First-principles data

[RPBE] Si atom at the [1-210]-axis symmetric tilt grain boundary on the (20-21) plane of hcp Ru, one solute per 0.72 nm² of boundary area (remark: the same calculation in r2SCAN missed its lab check): segregation energy at the most stable site, relative to a substitutional site in bulk Ru (negative = favorable segregation) = -0.64 eV